Simulation summary

unsupported 6-cation-layer (001) slab cleaved from ferroelectric o-HfO2 (Pca21), polar c axis, 1×2 supercell, 3 OH⁻ adsorbed on the positive surface and as many H⁺ on the negative surface per 52 Å² cell | one-shot HSE06 on r2SCAN+rVV10 orbitals and geometries (remark: not checked against measurements) | bulk energy of the parent phase with respect to monoclinic P21/c bulk: 71.9 meV per cation
unsupported 3-cation-layer (001) slab cleaved from ferroelectric o-Hf0.5Zr0.5O2 (Pca21), clean slab, c as the polar axis, Hf layers alternating with Zr layers | PBEsol on r2SCAN+rVV10 geometries (remark: not checked against measurements) | bulk energy of the parent phase with respect to monoclinic P21/c bulk: 55.8 meV per cation
freestanding ZrO2 membrane with (112) faces and 8 cation layers, derived from the tetragonal P42/nmc polymorph, 1 adsorbed HCl per face per 37 Å² surface unit cell, indices based on a 3.6 × 3.6 × 5.2 Å unit cell | r2SCAN on r2SCAN+rVV10 geometries (remark: not checked against measurements) | bulk energy of the parent phase with respect to monoclinic P21/c bulk: 79.8 meV per cation